Simulation summary

formula	symmetry	case	theory	remark	result
trigonal PtCuAl3	P3m1, no. 156	+1% equibiaxial strain in (0001)	DFT-PBE	-	density of states within about 0.2 eV of the Fermi energy 0.194 states/eV per atom; E(ε) − E(0) 2.420 meV/atom; mean in-plane normal stress in the tension-positive convention 2.505 GPa
hexagonal ordered W0.5Mo0.5N	P63/mmc, no. 194	-0.8% equibiaxial strain in (0001)	DFT-PBE	-	density of states within about 0.2 eV of the Fermi energy 0.354 states/eV per atom; E(ε) − E(0) 3.289 meV/atom; mean in-plane normal stress in the tension-positive convention -6.074 GPa
CuCdGaO3	P3m1	at 8 GPa	DFT-PBEsol	doubtful: the average over energy may be far from the value at the Fermi level itself, and can even change the other way	density of states within about 0.2 eV of the Fermi energy 0.588 states/eV per atom
rhombohedral Lu4IrAuAg2	R-3m, no. 166	-3.6% [0001] uniaxial strain	revPBE	-	density of states within about 0.2 eV of the Fermi energy 0.587 states/eV per atom; E(ε) − E(0) 12.76 meV/atom; uniaxial stress (+ tensile, − compressive) -5.637 GPa
tetragonal Hf2ZrTi2N5	I4/mmm, no. 139	+1.5% equibiaxial strain in (001)	DFT (LDA)	-	density of states within about 0.2 eV of the Fermi energy 0.408 states/eV per atom
LaNbCoAu	Amm2	on the lattice of LaZrCoAu	AM05	-	density of states within about 0.2 eV of the Fermi energy 1.195 states/eV per atom; mean Fermi velocity ⟨v_F⟩ 2.396 10⁵ m/s
orthorhombic NiCu7	Cmmm, no. 65	at p = 16 GPa	DFT (LDA)	-	density of states within about 0.2 eV of the Fermi energy 0.353 states/eV per atom
trigonal TaMoN2	P-3m1, no. 164	-	DFT-PBEsol	-	density of states within about 0.2 eV of the Fermi energy 0.404 states/eV per atom; mean Fermi velocity ⟨v_F⟩ 6.092 10⁵ m/s
orthorhombic Nb3Mo3PtAl	Pmm2, no. 25	-	rSCAN	-	density of states within about 0.2 eV of the Fermi energy 1.096 states/eV per atom
tetragonal NbMoO5	I4mm, no. 107	-	DFT (LDA)	-	density of states within about 0.2 eV of the Fermi energy 0.285 states/eV per atom
tetragonal TbRhSi3	I4mm, no. 107	-	DFT-PBE	-	density of states within about 0.2 eV of the Fermi energy 1.061 states/eV per atom; spin polarization P close to the Fermi level -72.70 %; maximum site-projected spin moment 5.679 Bohr magnetons
Ba2HfTaO6	P4/mmm	-3.6% uniaxial strain along [001], other dimensions held	DFT-PBE	doubtful: the k-mesh, or the interpolation on it, may be too coarse	density of states within about 0.2 eV of the Fermi energy 0.188 states/eV per atom
NaTl-type LiCd	-	-	WC	-	density of states within about 0.2 eV of the Fermi energy 0.324 states/eV per atom; mean Fermi velocity ⟨v_F⟩ 10.41 10⁵ m/s
SnGe2TeS2Se3	-	sheet	DFT-PBE	-	density of states within about 0.2 eV of the Fermi energy 0.272 states/eV per atom
ZrHf3Si2Ge2	Pmm2	at 12 GPa	revPBE	-	density of states within about 0.2 eV of the Fermi energy 0.410 states/eV per atom
CaHfRu4Ge4	C2/m	+1.2% shear strain between [001] and [010]	DFT-PBE	-	density of states within about 0.2 eV of the Fermi energy 0.534 states/eV per atom; E(ε) − E(0) 0.600 meV/atom; shear stress τ 0.918 GPa
orthorhombic Ti2WCN2	Imm2, no. 44	-	DFT-PBEsol	-	density of states within about 0.2 eV of the Fermi energy 0.401 states/eV per atom
orthorhombic CoAg2Cu	Pmm2, no. 25	at p = 6 GPa	DFT-r2SCAN	-	density of states within about 0.2 eV of the Fermi energy 0.367 states/eV per atom; mean Fermi velocity ⟨v_F⟩ 5.978 10⁵ m/s; spin polarization P close to the Fermi level -31.21 %; maximum site-projected spin moment 1.985 Bohr magnetons
orthorhombic HfZrNbN3	Imm2, no. 44	+1% [100] uniaxial strain	DFT (LDA)	-	density of states within about 0.2 eV of the Fermi energy 0.319 states/eV per atom
orthorhombic TiNb	Cmmm, no. 65	-	SCAN	-	density of states within about 0.2 eV of the Fermi energy 1.625 states/eV per atom; mean Fermi velocity ⟨v_F⟩ 3.741 10⁵ m/s
LaCu2	P6/mmm	-1.5% biaxial strain in the (11-20) plane, other dimensions held	DFT-PBEsol	-	density of states within about 0.2 eV of the Fermi energy 0.596 states/eV per atom; mean Fermi velocity ⟨v_F⟩ 5.436 10⁵ m/s; E(ε) − E(0) 4.784 meV/atom; mean in-plane normal stress in the tension-positive convention -2.547 GPa
orthorhombic TaNbS5	Amm2, no. 38	-	DFT-PBE	-	density of states within about 0.2 eV of the Fermi energy 0.583 states/eV per atom
tetragonal distrontium rhodate	I4/mmm, no. 139	-	DFT (LDA)	-	density of states within about 0.2 eV of the Fermi energy 0.622 states/eV per atom; maximum site-projected spin moment 0.000 Bohr magnetons
orthorhombic InAlPSb	Pmm2, no. 25	-	DFT-r2SCAN	-	density of states within about 0.2 eV of the Fermi energy 0.343 states/eV per atom; mean Fermi velocity ⟨v_F⟩ 10.01 10⁵ m/s
tetragonal Sr2TiNbO6	I4/m, no. 87	-1.5% equibiaxial strain in (001)	DFT-PBEsol	-	density of states within about 0.2 eV of the Fermi energy 0.211 states/eV per atom; E(ε) − E(0) 6.194 meV/atom; mean in-plane normal stress in the tension-positive convention -5.114 GPa
Pb2TiTaO6	P4/mmm	+1.6% uniaxial strain along [110], other dimensions held	DFT-PBE	-	density of states within about 0.2 eV of the Fermi energy 0.318 states/eV per atom; spin polarization P close to the Fermi level 25.96 %; E(ε) − E(0) 2.370 meV/atom; uniaxial stress (+ tensile, − compressive) 3.973 GPa
trigonal Si2CGe	P3m1, no. 156	-3.6% [0001] uniaxial strain	LAK	-	density of states within about 0.2 eV of the Fermi energy 0.101 states/eV per atom; E(ε) − E(0) 21.74 meV/atom; uniaxial stress (+ tensile, − compressive) -12.21 GPa
tetragonal Sr2RuNbO6	I4/m, no. 87	-	DFT-r2SCAN	-	density of states within about 0.2 eV of the Fermi energy 0.295 states/eV per atom; spin polarization P close to the Fermi level -99.83 %; maximum site-projected spin moment 0.624 Bohr magnetons
orthorhombic ordered Si0.5Ge0.5	Iba2, no. 45	-	DFT-r2SCAN	-	density of states within about 0.2 eV of the Fermi energy 0.074 states/eV per atom
hexagonal WReSe4	P-6m2, no. 187	-	optB88-vdW	-	density of states within about 0.2 eV of the Fermi energy 0.611 states/eV per atom; maximum site-projected spin moment 0.000 Bohr magnetons
rock-salt VO	Fm-3m	-	DFT-r2SCAN	not the ground state	density of states within about 0.2 eV of the Fermi energy 0.340 states/eV per atom; mean Fermi velocity ⟨v_F⟩ 1.635 10⁵ m/s; spin polarization P close to the Fermi level 64.43 %; maximum site-projected spin moment 2.603 Bohr magnetons
monoclinic FeCoPtNi	P2/m, no. 10	-	DFT-r2SCAN	-	density of states within about 0.2 eV of the Fermi energy 0.584 states/eV per atom; mean Fermi velocity ⟨v_F⟩ 4.254 10⁵ m/s; spin polarization P close to the Fermi level -46.47 %; maximum site-projected spin moment 3.107 Bohr magnetons